Within BEEF-vdW on rev-vdW-DF2 geometries, an ordered monolayer of the phosphonic acid C11H25O3P (R-PO(OH)2 → RPO3H* + ½ H2, R = undecyl) on bare Rh(111) surface (surface density 4.02 molecules per nm², 1 in each cell) (remark: this kind of calculation missed its lab check; such changes were mostly too negative) is found to have a change in work function on coating of -1.13 eV.
Within rev-vdW-DF2, an ordered monolayer of the thiol C6H6S (R-SH → RS* + ½ H2, R = phenyl) on bare WC(0001), ending in W (surface density 3.42 molecules per nm², 1 in each cell) (remark: this kind of calculation missed its lab check; such changes were mostly too negative; a ring has leant over, and binds through its carbons) is found to have a change in work function on coating of -1.93 eV.